Crystal  Space group  System  Theory  Remark  Result  experimental value
monoclinic Sr4GeTeI2  P2/m  -3% uniaxial strain along [100]  HSE06  -  atomic volume 39 Å^3/atom  -
V3GaN  Cmcm  -  HSE06  -  atomic volume 12 Å^3/atom  -
Ca2AgCd  P4/mmm  on the lattice of Ca2AgIn  r2SCAN  -  ρab (phonon-limited, 300 K) 12.04 μΩ cm; phonon-limited resistivity along the c axis at 300 K 13.29 μΩ cm; electron-phonon mass enhancement parameter λ 0.378; electron mean free path (EMFP) at 300 K 8.592 nm  -
Li4AgCl5  R3m  +1% uniaxial strain along [1-100]  r2SCAN+D4  -  atomic volume 21 Å^3/atom  -
trigonal barium lanthanum copper antimonide BaLaCu2Sb2  P-3m1  -  PBEsol  doubtful: two programs disagree under PBEsol  ωp ∥ c 0.766 eV  -
hexagonal Cd3S2Se  P63mc  -  r2SCAN+D3(BJ)-ATM  -  atomic volume 26 Å^3/atom  -
orthorhombic Rb2PdF3Br  Amm2  -  SevenNet-l3i5 (machine-learned potential)  -  bulk modulus B 16 GPa  -
trigonal ZrTiGeS6  P3m1  -  GW (G₀W₀@HSE06)  -  calculated smallest valence-to-conduction band gap at the same k-point 1.691 eV  -
Pb6Se3S2  C2/m  -  PET-OMat-S (machine-learned potential)  -  E_f -0.4 eV/atom  -
trigonal NiSe2 (nickel diselenide)  P-3m1  -2.4% biaxial strain in the (0001) plane  vdW-DF-cx  -  electronic DOS in a window of about ±0.2 eV centered on the Fermi energy 0.546 states/eV per atom; Fermi velocity averaged over the Fermi surface 4.963 10⁵ m/s; total energy per atom referenced to zero strain 10.77 meV per atom; ⟨σ∥⟩ (tension positive) -4.079 GPa  -
orthorhombic intermetallic TiAu4Al  Cmmm  -  HSEsol  -  calculated band gap 0.0 eV  -
RhAsSe  P213  -  r2SCAN  without LO-TO splitting  highest optical phonon frequency at Γ 274 cm^-1  -
TiRuW2N4  Amm2  -  AM05  -  atomic volume 10 Å^3/atom  -
rhombohedral MgSiO3 (magnesium metasilicate)  R32  at 8 GPa  GW (G₀W₀@r2SCAN)  -  calculated smallest valence-to-conduction band gap at the same k-point 8.990 eV  MgSiO3 (enstatite, Pbca) at ambient pressure: band gap 8.8 eV (300 K, normal-incidence specular reflectance)
tetragonal intermetallic PtGaAgZn  P4mm  -  r2SCAN  -  c-axis resistivity scaling figure of merit (ρ0λ) 10.44 10⁻¹⁶ Ω m²  -
InAl4Sb2P3  Cm  -  r2SCAN  -  average distance from Sb to its 4 nearest neighbors 2.654 Å; average distance from P to its 4 nearest neighbors 2.447 Å  -